Calculated properties

Q: What does MACE-MPA-0 (machine-learned potential) give for GeScSbTe₄ (I-4m2, No. 119) (+1.5% uniaxial strain along [001], other dimensions held)?
A: The strain energy is 1.640 meV per atom and the axial stress under uniaxial loading (tensile positive) is 1.097 GPa.

Task: estimate the r2SCAN result for Ga₂AlP₂Sb (P3m1, No. 156).
Answer: elastic-constant Debye temperature T_D 383.0 K

Task: estimate the PET-OMat-S (machine-learned potential) result for Nb₄C₃N (Pm-3m, No. 221).
Answer: VRH shear modulus G 149.4 GPa, VRH Young's modulus 382.2 GPa, elastic tensor component C11 591.5 GPa, elastic tensor component C12 136.6 GPa and elastic tensor component C44 112.1 GPa

Q: What does PW91 give for Ga3AlIn2N6 (P31m) (remark: doubtful: it includes the strain energy of another functional's geometry)?
A: The E_form is -0.55 eV/atom.

Task: estimate the HSE03 result for LaGdO3 (P3m1).
Answer: highest spin magnetic moment among all atomic sites 6.847 Bohr magnetons

Q: What does PBEsol give for a free-standing 2D crystal of ordered HfS₁.₅Se₀.₅?
A: The theoretical E_g^dir is 0.815 eV.

Task: estimate the PBEsol result for Ca₃Hf₃Sn₂C₂ (P-4m2, No. 115).
Answer: D(E) averaged from about 0.2 eV below to about 0.2 eV above E_F 0.510 states/eV per atom

Q: What does LDA give for Mn₃Co₂NiPb₆ (Cmmm, No. 65) (remark: doubtful: it includes the strain energy of another functional's geometry)?
A: The E_form is 0.30 eV/atom.

Task: estimate the PBE result for alpha-iron trifluoride (+3% biaxial strain in the (0001) plane) (remark: doubtful).
Answer: maximum zone-centre phonon frequency ω_max of the modelled cell 560.6 cm^-1, strain energy 2.824 meV per atom and average in-plane normal stress (+ tensile, − compressive) 1.633 GPa

Task: estimate the SevenNet-0 (machine-learned potential) result for Zn₂Sn₃O₈ (P6₃mc, No. 186) (-1% biaxial strain in the (0001) plane).
Answer: strain energy 2.250 meV per atom and average in-plane normal stress (+ tensile, − compressive) -2.857 GPa

Q: What does PBE give for Hf₅Al₂C₃ (R-3m, No. 166) (at 4 GPa)?
A: The volume is 15.5 A^3/atom.

Q: What does r2SCAN give for In₃Ga₂AlP₆ (Cm, No. 8)?
A: The theoretical E_g^dir is 1.235 eV.

Q: What does PBEsol give for ordered Sc₀.₇₅Al₀.₂₅N (Cmmm, No. 65) (+2% uniaxial strain along [001], other dimensions held)?
A: The theoretical E_g^dir is 0.150 eV.

Q: What does PBE give for TiMo₃N₂ (Imm2, No. 44) (+1% biaxial strain in the (001) plane)?
A: The D(E) averaged from about 0.2 eV below to about 0.2 eV above E_F is 0.413 states/eV per atom, the strain energy is 3.969 meV per atom and the average in-plane normal stress (+ tensile, − compressive) is 5.348 GPa.

Q: What does PBEsol give for InB₂N₃ (Cmc2₁, No. 36) (+1.5% biaxial strain in the (100) plane)?
A: The d_max from In to its first coordination shell is 2.379 Å and the (100) out-of-plane strain is -0.535 %.

Task: estimate the PBE result for a sheet of ZrSnS2Se2 (+0.5% biaxial strain in its plane).
Answer: strain energy 0.392 meV per atom and avg. in-plane σ_2D (tension > 0) 0.347 N/m

Task: estimate the PBE+D3(BJ) result for ordered InTe₀.₅Se₀.₂₅S₀.₂₅ (Pm, No. 6).
Answer: lattice constant a 7.129 Å, lattice parameter b 4.158 Å, c 8.924 Å, crystal density 5.431 g/cm^3, ⟨d_NN⟩ 2.670 Å and conventional unit-cell parameter β 107.4 °

Q: What does PBEsol give for Sn₂InN (P6₃/mmc, No. 194) (on the lattice of Ti2InN)?
A: The D(E) averaged from about 0.2 eV below to about 0.2 eV above E_F is 0.283 states/eV per atom.

Task: estimate the MEAM (force field) result for MnFe₂CoNi₈ (Pmm2, No. 25) (+0.8% biaxial strain in the (010) plane).
Answer: volume 11.3 A^3/atom

Task: estimate the PBE result for InWO3 (Pm-3m) (+1.5% uniaxial strain along [001]).
Answer: theoretical energy gap 0.00 eV

Task: estimate the PBE result for ordered Hf₀.₂₅Zr₀.₇₅O₂ (P2, No. 3).
Answer: VRH shear modulus G 69.21 GPa, VRH Young's modulus 182.3 GPa, polycrystalline Poisson's ratio ν (Hill average) 0.317, longitudinal sound speed in the polycrystalline material 6.377 km s⁻¹ and transverse elastic wave velocity in the polycrystal 3.303 km s⁻¹

Task: estimate the PBEsol result for Fe₃MnB₂ (Fmm2, No. 42).
Answer: crystal density 7.863 g/cm^3, ⟨d_NN⟩ 2.110 Å, lattice constant a 4.120 Å, lattice parameter b 7.100 Å, c 7.048 Å and mean bond length between the Mn site and its 15 nearest neighbours 2.452 Å

Task: estimate the PBE result for AlN (Fm-3m).
Answer: theoretical energy gap 4.33 eV
As measured, AlN (hexagonal, P63mc) has a band gap of 6.28 eV (0 K).

Task: estimate the PBEsol result for Zr₆AlSb (C2/m, No. 12) (+2% biaxial strain in the (001) plane).
Answer: volume 21.4 A^3/atom

Task: estimate the GFN1-xTB (tight binding) result for ordered W₀.₅Mo₀.₅SSe (Pm, No. 6) (-1.5% biaxial strain in the (001) plane).
Answer: m_h* (harmonic average over directions) 0.740 m_e, strain energy 5.120 meV per atom and average in-plane normal stress (+ tensile, − compressive) -3.086 GPa

Task: estimate the PET-OMat-S (machine-learned potential) result for MnP-type chromium monophosphide (Pnma, No. 62) (-4.5% biaxial strain in the (100) plane, other dimensions held).
Answer: strain energy 69.48 meV per atom and average in-plane normal stress (+ tensile, − compressive) -23.43 GPa

Q: What does PBEsol give for InAlO3 (Cm) (-3% biaxial strain in the (001) plane)?
A: The lattice constant a is 11.70 Å, the lattice parameter b is 3.046 Å, the c is 6.002 Å, the crystal density is 5.919 g/cm^3, the ⟨d_NN⟩ is 1.895 Å and the d_min(O–first shell) is 1.773 Å.

Task: estimate the PBE result for hexagonal barium titanium oxide (P6₃/mmc, No. 194) (-3% biaxial strain in the (0001) plane).
Answer: average in-plane normal stress (+ tensile, − compressive) -9.989 GPa

Q: What does RPBE give for SnCSi₆ (P-42m, No. 111) (+1.5% uniaxial strain along [001])?
A: The volume is 19.5 A^3/atom.

Task: estimate the GFN1-xTB (tight binding) result for cobalt monosilicide (P6₃/mmc, No. 194).
Answer: energy difference ΔE with respect to the P213 phase -4.14 meV per atom

Task: estimate the PBE result for SmO (Fm-3m) (at 6 GPa).
Answer: D(E) averaged from about 0.2 eV below to about 0.2 eV above E_F 3.258 states/eV per atom, average electron speed at the Fermi level 0.611 10⁵ m/s, spin polarization ratio near the Fermi energy 95.25 % and highest spin magnetic moment among all atomic sites 5.475 Bohr magnetons

Q: What does LDA give for a sheet of GeSnSe4 (on the lattice of ZrSnSe4)?
A: The electron affinity χ is 5.96 eV.